Calculated properties

- F at the coherent interface of Ir(111) with Ru(0001), most stable site, one solute atom per 0.77 nm², matched at 1:1 surface cells, rotated by 0°, Ru strained by 0.5% and 0.5%: r2SCAN (remark: an idealized interface, with no sites tried inside the Ru) distance from the F solute to the nearest Ru atom 2.11 angstrom, distance from the F solute to the nearest Ir atom 2.88 angstrom, F solute charge from Bader analysis -0.65 e, Voronoi volume VV of solute F 13.8 Å³